At the GGA-PBEsol level, a neutral La-on-Sc antisite (next to 12 Al and 4 Sc) in LaSc3Al8 (Cm) (36-atom cell) shows a DOS near E_F (about ±0.4 eV) of 0.592 states/eV per atom.
At the GGA-PBEsol level, AgCo4MnTe5Se3 (Cm, No. 8) shows a DOS near E_F (about ±0.4 eV) of 0.433 states/eV per atom, an electron spin polarization in an energy window around E_F of 0.95 %, a largest atomic spin magnetic moment of 3.454 Bohr magnetons and a mixing enthalpy with respect to F-43m AgCo4MnSe8 and F-43m AgCo4MnTe8 of 16.24 meV atom⁻¹.
At the r²SCAN level, a neutral Pd vacancy in intermetallic Pd2AgCu5 (I4/mmm, No. 139) (32 atoms per supercell) shows a DOS near E_F (about ±0.4 eV) of 0.311 states/eV per atom.
At the r²SCAN+SOC level, intermetallic Sc4ZrNi2Bi (Fmmm, No. 69) shows a DOS near E_F (about ±0.4 eV) of 0.954 states/eV per atom.
According to vdW-DF2, substitutional Os on the Fe site in CsCl-type iron monosilicide (Os doping level: 12.5%) has a DOS near E_F (about ±0.4 eV) of 0.414 states/eV per atom.
At the GGA-PBEsol level, substitutional Hg on the In site (site 1 of 5) in intermetallic Ca3In12Sn (P4/mmm, No. 123) (1 out of 24) shows a DOS near E_F (about ±0.4 eV) of 0.473 states/eV per atom.
According to GGA-PBEsol, substitutional Sn on the Ir site in calcium iron iridium oxide (Ca2FeIrO6) (C2/m, No. 12) (1 out of 4) (remark: not the ground state) has a DOS near E_F (about ±0.4 eV) of 0.529 states/eV per atom, an electron spin polarization in an energy window around E_F of -41.33 %, a net spin magnetic moment per cell of 10.96 Bohr magnetons and a largest atomic spin magnetic moment of 1.926 Bohr magnetons.
According to GGA-PBEsol, a neutral In vacancy in intermetallic RhPd2In4 (I4/mmm, No. 139) (28 atoms per supercell) has a DOS near E_F (about ±0.4 eV) of 0.468 states/eV per atom.
According to BEEF-vdW, yttrium iron carbide (Y2FeC4) (Ibam, No. 72) has a DOS near E_F (about ±0.4 eV) of 0.211 states/eV per atom.
At the HSE level, Ir substituting for Pt (next to 12 Pt) in RhPt4 (R-3m) (1 in 28) shows a DOS near E_F (about ±0.4 eV) of 1.160 states/eV per atom.
According to TASK, calcium manganese bismuth oxide (Ca2MnBiO6) (C2/m, No. 12) has a DOS near E_F (about ±0.4 eV) of 0.145 states/eV per atom, an electron spin polarization in an energy window around E_F of -6.50 % and a largest atomic spin magnetic moment of 3.294 Bohr magnetons.
At the HSE level, neutral interstitial B in lanthanum chromium sulfide (LaCr6S8) (R-3, No. 148) (30 atoms per supercell) shows a DOS near E_F (about ±0.4 eV) of 0.316 states/eV per atom.
According to r²SCAN, substitutional W on the Si site in Cr3Si-type trimolybdenum silicide (1 out of 8) has a DOS near E_F (about ±0.4 eV) of 0.554 states/eV per atom.
According to HSE, intermetallic Ca2AgIn (Fm-3m, No. 225) has a DOS near E_F (about ±0.4 eV) of 0.511 states/eV per atom.
According to GGA-PBEsol, Ta3MoAs4P4 (Cm, No. 8) has a DOS near E_F (about ±0.4 eV) of 0.321 states/eV per atom.
At the LDA level, a neutral Sn vacancy (next to 1 Ag and 6 Au) in intermetallic Au5Ag3In6Sn2 (Pmm2, No. 25) (32 atoms per supercell) (remark: doubtful) shows a DOS near E_F (about ±0.4 eV) of 0.358 states/eV per atom.
At the rev-vdW-DF2 level, substitutional Ni on the Ga site in Heusler Co2MnGa (Ni doping level: 25%) shows a DOS near E_F (about ±0.4 eV) of 0.905 states/eV per atom, an electron spin polarization in an energy window around E_F of 17.53 %, a net spin magnetic moment per cell of 18.77 Bohr magnetons and a largest atomic spin magnetic moment of 2.646 Bohr magnetons.
According to WC, intermetallic Sc4ZrCu (P4/mmm, No. 123) has a DOS near E_F (about ±0.4 eV) of 1.384 states/eV per atom.
According to GGA-PBEsol, a neutral Ag-on-Zn antisite in intermetallic MgAg3ZnGa (P21/m, No. 11) (36 atoms per supercell) has a DOS near E_F (about ±0.4 eV) of 0.260 states/eV per atom.
At the AM05 level, a neutral Cu vacancy in calcium gold copper germanide (CaAuCuGe2) (I-4m2, No. 119) (25 atoms per supercell) shows a DOS near E_F (about ±0.4 eV) of 0.353 states/eV per atom.
At the r²SCAN level, Ga substituting for In in Pd2Au3In (Fddd) (25% Ga) shows a DOS near E_F (about ±0.4 eV) of 0.330 states/eV per atom.
At the GGA-PBEsol level, intermetallic Zr2Fe3Ni (R-3m, No. 166) (remark: not the ground state) shows a DOS near E_F (about ±0.4 eV) of 1.131 states/eV per atom, an electron spin polarization in an energy window around E_F of -11.08 % and a largest atomic spin magnetic moment of 1.263 Bohr magnetons.
At the r²SCAN level, substitutional Cd on the Cu site in infinite-layer CaCuO2 (Cd doping level: 12.5%) shows a DOS near E_F (about ±0.4 eV) of 0.157 states/eV per atom.
According to r²SCAN, substitutional As on the Sb site in Sc4SbS3 (P63/mmc, No. 194) (1 out of 6) has a DOS near E_F (about ±0.4 eV) of 0.454 states/eV per atom.